Simulation summary

optB88-vdW//rev-vdW-DF2 run on reaction Al(EtCp)Cl* → Al(EtCp)* + Cl* on Al-terminated Ni2Al3(10-11) (remark: this method puts whole depositions too far uphill) finished: reaction energy (each species adsorbed separately) = -0.20 eV
RPBE//rev-vdW-DF2 run on CH₂N(a) → CH₂(a) + N(a) on the Al-terminated (100) face of NiAl (remark: not checked against measurements) finished: reaction energy (each species adsorbed separately) = -1.00 eV
RPBE//rev-vdW-DF2 run on the reaction SiIOH* → OH* + SiI* on Si-terminated Mo5Si3(110) (remark: not checked against measurements) finished: reaction energy (each species adsorbed separately) = 0.18 eV
optB88-vdW//rev-vdW-DF2 run on Ir(hexafluoroacetylacetonate)* → Ir(CF₃C(O)CC(CF₃)O)* + H* on Ir(100), hfac: hexafluoroacetylacetonate (remark: this method puts whole depositions too far uphill) finished: reaction energy (each species adsorbed separately) = -0.29 eV
rev-vdW-DF2//r²SCAN+rVV10 run on otherwise unpassivated InN(101̄0) surface, reaction Cl* + H* → HCl(g) (recombinative desorption) at two top atoms that face each other across a trough (In-Cl and N-H), lateral cell area of 1.61 nm² (remark: not checked against measurements) finished: reaction energy (to the separated products) = 2.84 eV
RPBE//rev-vdW-DF2 run on the reaction Hf(N(CH3)2)* → Hf(CH3NCH2)* + H* on Si-terminated HfSi(210) (axes b < c < a) (remark: this method puts whole depositions too far uphill) finished: reaction energy (each species adsorbed separately) = 0.03 eV
r²SCAN+rVV10//rev-vdW-DF2 run on CH₃CHCH₂(ads) → CH₃CCH₂(ads) + H(ads) on Al/Cu-terminated θ-CuAl₂(101) (remark: not checked against measurements) finished: reaction energy (each species adsorbed separately) = -0.39 eV
HSE06-D3(BJ)//r²SCAN+rVV10 run on GaSb(110) at zero adsorbate coverage, etch step (*Cl)(*SbCl)GaCl2 → the surface without it + GaCl3(g) (GaCl3 leaving; once the site has reacted with 3 Cl2), A = 1.58 nm² per surface cell (remark: not checked against measurements; other bonds change too) finished: reaction energy (to the separated products) = 0.58 eV, desorption energy of the gaseous product = 1.74 eV
rev-vdW-DF2 run on elementary step *CH₃CH(CH)O → *CH₃CHCH + *O on the Si/Ti-terminated (131) facet of TiSi₂ (C54 structure, a < b < c) (remark: not checked against measurements) finished: reaction energy (each species adsorbed separately) = -1.42 eV
rev-vdW-DF2 run on reaction chd* → cyclo[CH2CHCHCHCHCH]* + H* on Si/Ti-terminated Ti5Si3(0001), chd: 1,3-cyclohexadiene (remark: not checked against measurements; the program warned about an electronic state) finished: reaction energy (each species adsorbed separately) = -0.99 eV
rev-vdW-DF2//r²SCAN+rVV10 run on RuAl(110) with 1.0 F per square nanometre adsorbed on its terrace, etch step *RuF2 + *F → RuF3(g) (the Ru is an adatom, and takes F from the terrace), A = 1.00 nm² per surface cell (remark: not checked against measurements; its electronic state is in doubt; r2SCAN+rVV10's magnetism here may be an artefact) finished: reaction energy (to the adsorbed products, before desorption) = 0.81 eV, reaction energy (to the adsorbed product in its lowest form found) = 0.12 eV
r²SCAN on r²SCAN+rVV10 geometries run on non-crystalline GeSe₂, reaction Ge-Se + H2O → Ge-OH + H-Se of one molecule with one Ge-Se bond, lowest identified by screening such bonds (remark: the same calculation in r2SCAN+rVV10 missed its lab check on reaction energies; a learned potential made the glass) finished: reaction energy (from the free gas and the empty glass, negative if favourable) = -0.10 eV
HSE06-D3(BJ)//r²SCAN+rVV10 run on dimer-reconstructed Si(100)-(2×1) surface with each dimer atom capped by one Cl, etch step (*Si)SiCl3 + *Si-Cl → *Si-*Si + SiCl4(g), where the two that stay were already bonded before the step (SiCl4 leaving, with a neighbour's Cl; once the site has reacted with 2 Cl2; Ge in place of one of the site's Si neighbours), A = 1.18 nm² per surface cell (remark: not checked against measurements; includes the strain of a crowded layer; the atom is taken from another neighbour than the equation's) finished: reaction energy (to the separated products, at the best site found) = -1.12 eV
r²SCAN+rVV10//rev-vdW-DF2 run on N₂H₄* → NH₂NH* + H* on Mo(110) precovered with 5.3 Cl/nm², lateral cell area: 1.12 nm² (remark: not checked against measurements; the layer rearranges into a higher form than its reference, and a lower one may exist) finished: reaction energy (each species adsorbed separately) = -0.92 eV
ωB97M-V//r²SCAN+rVV10 run on fluorinated β-Ga2O3(010), with 11.6 F per nm², ligand transfer F* + SiHCl(CH3)2 → Cl* + SiHF(CH3)2, which hands Cl to a top Ga atom (originally bonded to 3 F and 2 O), 1.37 nm² cell (remark: not checked against measurements; the ligand ends on another atom; the surface is metastable, as it has a lower form) finished: reaction energy (from the most strongly bound state found to the separated products) = 1.18 eV
RPBE//rev-vdW-DF2 run on reaction SiH2Cl2* → SiH2Cl* + Cl* on Si-terminated PtSi(011) (axes b < a < c) precovered with 6.3 Cl per nm², lateral cell area: 1.58 nm² (remark: not checked against measurements; the surface itself rearranges; the layer rearranges into a higher form than its reference, and a lower one may exist) finished: reaction energy (each species adsorbed separately) = 1.63 eV
RPBE//rev-vdW-DF2 run on elementary step CHCHCCHCHCHC* + * → CCHCHCHC* + C₂H₂* on Rh(100) (remark: not checked against measurements) finished: reaction energy (each species adsorbed separately) = -0.19 eV
RPBE//rev-vdW-DF2 run on the reaction Al(C2H5)F* → AlF* + C2H5* on Al-terminated D023-ZrAl3(110) (remark: this method puts whole depositions too far uphill) finished: reaction energy (each species adsorbed separately) = 0.45 eV
RPBE//rev-vdW-DF2 run on SiCl₄* → SiCl₃* + Cl* on a RuSi(110) slab (CsCl type, Ru/Si-terminated) with a preadsorbed Si coverage of 14.4 nm⁻², lateral cell area: 0.97 nm² (remark: not checked against measurements; the surface itself rearranges) finished: reaction energy (each species adsorbed separately) = -0.61 eV
RPBE//r²SCAN+rVV10 run on Si0.5Ge0.5(100)-(2×1), with one Cl on each dimer atom, etch step (*Ge)(*GeCl)(*Si)SiCl + H(g) → Si-H-Ge, with the radical bridging the two atoms whose bond has parted (H• breaking the Si-Ge back bond, from the Si side), 1.22 nm² cell (remark: not checked against measurements; a structure isn't fully relaxed; its electronic state is in doubt; one random arrangement of the alloy) finished: reaction energy (from the separated reactants to the product) = -0.56 eV
rev-vdW-DF2//r²SCAN+rVV10 run on α-phase Al₂O₃(0001) surface after hydroxylation, with an areal density of bridging OH of 15.3 nm⁻², reaction O-H* + O-SiHCl2* → (O)2SiHCl* + HCl (later ligand exchange; following O-H* + SiHCl3 → O-SiHCl2* + HCl; the grafted Si is bonded to one O of the surface), lateral cell area of 1.37 nm² (remark: not checked against measurements) finished: reaction energy (to the separated products, at the best site found) = 0.42 eV
r²SCAN+rVV10//rev-vdW-DF2 run on the reaction HCOOH* → CHOH* + O* on Ru(10-15) precovered with 1.2 chd per nm², 1.69 nm² cell, chd: 1,3-cyclohexadiene (remark: not checked against measurements) finished: reaction energy (each species adsorbed separately) = -0.89 eV
r²SCAN+rVV10//rev-vdW-DF2 run on reaction Mo(N(CH3)2)* → Mo(CH3NCH2)* + H* on Mo/Si-terminated tetragonal MoSi2(110) (remark: this method puts whole depositions too far uphill) finished: reaction energy (each species adsorbed separately) = 0.34 eV
r²SCAN on r²SCAN+rVV10 geometries run on non-crystalline InGaZnO₄, reaction Ga-O + CH3OH → Ga-OCH3 + H-O of one molecule with one Ga-O bond, attack on the Ga of an GaO4 unit at one 1.84 Å bond chosen for a low saddle point, leaving O shared by 3 Ga at 114° and 152° to that bond (remark: the same calculation in r2SCAN+rVV10 missed its lab check on reaction energies; a learned potential made the glass; other bonds change too; the search is unsure in glasses with a metal; the attacked bond doesn't fully break) finished: reaction energy (from the free gas and the empty glass, negative if favourable) = 1.03 eV
ωB97M-V//r²SCAN+rVV10 run on 3/4-ML Cl-covered GaN(0001) (ML = one Cl per top Ga), ligand transfer Cl* + Hacac → acac* + HCl, which hands acac to a top Ga atom (originally bonded to 3 N and 2 Cl), A = 1.05 nm² per surface cell (remark: not checked against measurements; other bonds change too; the polar slab has an unscreened field) finished: reaction energy (from the separated reactants to the separated products) = -0.30 eV, reaction energy (from the separated reactants to the adsorbed products, before desorption) = 0.01 eV
HSE06-D3(BJ)//r²SCAN+rVV10 with a CCSD(T) cluster correction run on slab of Ge(111) whose top-layer atoms are each capped with one H, etch step (*Ge)GeH2Cl → *GeH + GeHCl(g) (GeHCl leaving), 1.25 nm² slab model (remark: r2SCAN+rVV10 missed its lab check on desorption) finished: reaction energy (to the separated products) = 1.82 eV
ωB97M-V//r²SCAN+rVV10 run on clean β-Si₃N₄(0001), reaction SiCl3* → SiCl2* + Cl* (further dissociation; following Si2Cl6 → SiCl3* + SiCl3*; the grafted Si is bonded to one N of the surface; SiCl3 = trichlorosilyl), lateral cell area of 1.50 nm² (remark: not checked against measurements; the starting surface has a lower form) finished: reaction energy (to the product, at the best site found) = -0.63 eV
optB88-vdW//rev-vdW-DF2 run on elementary step SiBr(CH₃)₂* + * → SiBrCH₃* + CH₃* on W(110) (remark: not checked against measurements) finished: reaction energy (each species adsorbed separately) = 0.23 eV
rev-vdW-DF2//r²SCAN+rVV10 run on amorphous SiO2 with 4.1 OH per nm², reaction O-H* + O-Mn(iPr-amd)* → (O)2Mn* + HiPr-amd (later ligand exchange; following O-H* + Mn(iPr-amd)2 → O-Mn(iPr-amd)* + HiPr-amd; the grafted Mn is bonded to one O and one OH of the surface; iPr-amd = N,N'-diisopropylacetamidinato), 1.45 nm² cell (remark: not checked against measurements; one patch of a glass that a learned potential made) finished: reaction energy (to the separated products, at the best site found) = 0.91 eV
rev-vdW-DF2 run on loss of one H atom from adsorbed CHCCH₂O to the Co(0001) surface, leaving CHCCHO* and H* (remark: not checked against measurements) finished: reaction energy (each species adsorbed separately) = -0.15 eV
r²SCAN+rVV10//rev-vdW-DF2 run on loss of one H atom from adsorbed Pt(CH₃)₂(CO)₂ to the Pt(111) surface, leaving Pt(CH₂)(CH₃)(CO)₂* and H* (remark: this method puts whole depositions too far uphill; a bond is so stretched that an adsorbate may be little more than its pieces; a ligand is bound by another atom than usual) finished: reaction energy (each species adsorbed separately) = -0.58 eV
rev-vdW-DF2//r²SCAN+rVV10 run on fluorinated anatase TiO2(101), with 5.2 terminal F and 5.2 bridging F per nm², etch step *TiF2 + *O + HF(g) + H2O(g) → *TiF2-F + *O-H + H2O(g), where F is shared with Ti (HF splitting its H-F bond over TiF2 and O, with H2O as the proton's relay), 1.16 nm² cell (remark: not checked against measurements; the product is barely a minimum) finished: reaction energy (from the separated reactants to the adsorbed products, before desorption) = -0.04 eV, desorption energy of the gaseous product = 0.67 eV